Computed values

alpha-quartz silica (space group #154), V_Si–P_Si pair, overall spin moment 0 μB when the defect charge is -1, 1 μB when it is -2 | HSE06 (remark: a lower electronic state was found; one charge is never the lowest (negative U); one vibration describes it poorly; from an extrapolated curve; such values missed their lab check) | Huang-Rhys parameter for charge state -2, from the relaxed geometry of charge state -1: 210
alpha-quartz germania (space group #152), H_i–Al_Ge pair, charge +1, spin 1/2, about C1 symmetry, nucleus: Ge with 4 O at 1.72 to 1.83 Å, 1.83 Å from the atom with the most spin | PBEsol on HSE06 geometries (remark: HSE06, which gave the structure, may spread the hole too far; the isotropic part lacks core polarization) | isotropic ⁷³Ge hyperfine constant: 9.65 MHz | anisotropic ⁷³Ge hyperfine coupling constant b (A∥ = a + 2b): 0.23 MHz
polar Pca2₁ phase of Hf0.5Zr0.5O2 with 9.38 cat.% Sc and 9.38 cat.% V, zero stress, one Hf13Zr13Sc3V3O64 SQS supercell, coherent switching path through the t-phase | LDA (remark: not checked against measurements) | transition-state energy for polarization switching, relative to the initial polar state: 37.5 meV per formula unit | energy of the switched state relative to the initial state, with the dopant sites unchanged: 3.5 meV per formula unit | ferroelectric polarization Ps along c, half of the total reversal 2P_s: 49.9 μC cm⁻²
4H-silicon carbide (space group #186), V_Si–P_Si pair, one Si(h) and one Si(k) site, total magnetic moment 3 μB in charge state 0 and 2 μB in charge state -1, metastable configuration for charge 0 | DD-r2SCAN (remark: such values missed their lab check) | vertical transition energy for radiative electron capture, initial charge state 0: 1.33 eV | vertical photoionization energy for electron emission from charge state -1: 1.96 eV | vertical luminescence energy for valence-band hole capture, initial defect charge -1: 1.54 eV | vertical hole photoionization energy of the defect in charge state 0: 2.17 eV
reaction Co(tmeda)Cl2* → Co(CH3N(CH3)CH2CHN(CH3)CH3)Cl2* + H* on Si-terminated CoSi2(111) precovered with 8.1 H per nm², 1.49 nm² cell, tmeda: tetramethylethylenediamine | rev-vdW-DF2 (remark: the layer has a lower arrangement that the search missed; the barrier may be too low, as DFT didn't follow the whole path) | transition-state C–H bond length for the bond being broken: 1.76 Å | magnitude of the imaginary frequency at the transition state in the rigid-slab approximation: 582 cm⁻¹ | net adsorbate charge at the transition state from Bader analysis: -0.98 e | zero-point energy correction to the forward activation energy: -0.21 eV
bare a-Al2O3, ligand transfer O* + CF4 → O-CF3* + F*, which hands F to a top Al atom (originally bonded to 3 O), in-plane supercell area: 1.11 nm2 | r2SCAN+rVV10 (remark: not checked against measurements; one patch of a glass that a learned potential made) | adsorption energy of the reactant in the initial state, negative when bound: -0.33 eV | reaction energy with the separated reactants as the zero of energy: -2.49 eV
Ti2CN (space group #141), O bound to the C vacancy | r²SCAN (remark: not checked against measurements; the lowest interstitial has a host atom off its site, which may take a high barrier to reach; in the undisturbed crystal it would dissolve less, bind to vacancies much more strongly and perhaps move faster; the lone vacancy reconstructs, with one N atom moved from its own site to a site of C) | log10 of the vacancy-to-host-atom ratio at which half of the oxygen is trapped at 100 °C: -76.1 | log10 of the vacancy-to-host-atom ratio at which half of the oxygen is trapped at 400 °C: -42.1 | log10 of the vacancy-to-host-atom ratio at which half of the oxygen is trapped at 800 °C: -26.3
amorphous GeS2 network, one Kr atom, transition-state structure in one cell's limiting constriction, whose centre lies 2.32 Å from the nearest atom of the undistorted network, shortest contact 3.10 Å from guest Kr to host S | r2SCAN+rVV10 (remark: a learned potential made the glass) | Bader effective charge of krypton: 0.00 e | largest single-atom displacement of the glass network: 1.18 Å | strain energy of the glass network: 0.55 eV
reaction RuCp2* → Ru(cyclo[CCHCHCHCH])(Cp)* + H* on Al-terminated RuAl(100) precovered with 22.3 Ru per nm², periodic surface cell of 1.61 square nanometres | harmonic transition-state theory on r2SCAN+rVV10//rev-vdW-DF2 (remark: the same calculation in rev-vdW-DF2 missed its lab check on clean surfaces' barriers; may include the slab's own magnetism; an adsorbate's ring lies on the surface, and has nearly left its metal; it may split as it lands; the program warned about an electronic state; the search may have missed a lower arrangement of the layer; may be too fast, as any rise to the separated fragments isn't counted) | 200 °C forward rate constant, log10(k/s⁻¹): 3.5 | 300 °C forward rate constant, log10(k/s⁻¹): 5.2 | 400 °C forward rate constant, log10(k/s⁻¹): 6.5
amorphous gallium zinc oxide with an atomic Ga:Zn ratio of 1:2, O atom (bonded to 1 Ga and 2 Zn; 3.43 Å from the defect) at interstitial H (charge -1; as H on metal; nearest metals Zn at 1.7 Å, Ga at 1.7 Å, Ga at 2.7 Å, Zn at 2.8 Å and Zn at 3.1 Å) | r²SCAN (remark: not checked against measurements; a learned potential made the glass; usually not the lowest form at this charge; without the cell's charged background, about 0.2 eV higher per unit of positive charge; with the core hole its sign may differ) | initial-state O 1s core-level binding energy shift relative to the O average in the defect-free film: -0.27 eV | ΔEB(O 1s, initial state) with respect to the same site in the defect-free cell: -0.04 eV
the reaction Ni(EtCp)2* → Ni(cyclo[C(CHCH3)CHCHCHCH])(EtCp)* + H* on Ni/Si-terminated NiSi(111) precovered with 7.8 Ni per nm², 1.54 nm² cell | rev-vdW-DF2 | transition-state C–H bond length for the bond being broken: 1.96 Å | magnitude of the imaginary frequency at the transition state in the rigid-slab approximation: 391 cm⁻¹ | net adsorbate charge at the transition state from Bader analysis: -0.17 e | zero-point energy correction to the forward activation energy: -0.15 eV
MgO (space group Fm-3m), F on O's site next to Ti on Mg's site, charge +1, spin 1, about C4v symmetry, nucleus: Ti with 5 O at 2.13 to 2.16 Å and 1 F at 2.24 Å, part of the defect and with the most spin | PBEsol on HSE06 geometries (remark: not checked against measurements) | CQ(⁴⁷Ti): -11.1 MHz
hexagonal La2O3 (space group P-3m1), Hf on La's site next to a vacancy of O, charge +1, on the O site with 6 La at 2.73 Å, atom: O with 1 Hf at 2.04 Å and 3 La at 2.43 to 2.48 Å, 2.0 Å from the defect | r²SCAN (remark: leaves out electrons in basins with no nucleus) | QTAIM atomic charge of O in the ground state: -1.36 e | Δq_Bader(O) relative to the pristine bulk: 0.00 e
reaction Hf(MeCp)2(NH2)* → Hf(MeCp)2(NH)* + H* on Hf/N-terminated HfN(100) | r2SCAN+rVV10//rev-vdW-DF2 (remark: this method puts whole depositions too far uphill; an adsorbate's ring lies on the surface, and has nearly left its metal) | reaction energy E_rxn, non-interacting separate adsorbates: -0.87 eV
MoSi2 (molybdenum disilicide) (space group #139), freestanding 2.94-nm-thick (110)-oriented thin film, 13-atomic-layer slab, ordered O adsorption on the top side at a coverage of 5.6 × 10¹⁴ atoms/cm² | PBEsol on rescaled r2SCAN geometries (remark: this method missed its lab check on elements' work functions) | (Φ_top + Φ_bottom)/2: 4.47 eV
ZrC (zirconium carbide) (space group #225), Ni_i migration | HSE06 on r2SCAN geometries (remark: not checked against measurements; a hybrid on so coarse a k-mesh is unreliable in a metal) | migration barrier in all three dimensions: 1.03 eV